First-principles data

Crystal & Symmetry & Case & Method & Remark & Result \\
\hline
SrTiSi2O7 & No. 63 & In dopant on a Ti site, 1 in 4 & DSH & - & calculated widest gap near the Fermi level 6.456 eV; calculated gap between filled and empty levels 6.456 eV; net spin moment of the cell 1 μB; largest spin moment on one atom 0.904 μB \\
niobium tungsten sulfide (Nb2WS6) & No. 12 & freestanding sheet, 2 layers & r²SCAN+rVV10+SOC & doubtful & density of states within about 0.2 eV of the Fermi level 0.311 states/eV per atom \\